Computed values

Task: estimate the PBE result for hafnium zirconium oxide (Hf$_{3}$ZrO$_{8}$) (space group No. 121) (under biaxial strain of +2.4% in the (100) plane) (remark: doubtful).
Answer: orientationally averaged effective hole mass (harmonic average) 1.458 mₑ

Q: What does PBE0 give for yttrium lutetium aluminum oxide (YLuAl2O6) (space group P-3m1)?
A: The calculated VBM–CBM gap is 6.21 eV.

Task: estimate the PBE+D3(BJ) result for KAgBrI (space group No. 160).
Answer: m$_{e}$* 0.27 mₑ

Task: estimate the HSE06@PBE result for beta-quartz silicon(IV) oxide.
Answer: calculated VBM–CBM gap 7.38 eV
Measurements on SiO2 (phase not stated) find a band gap of 9.0 eV (300 K).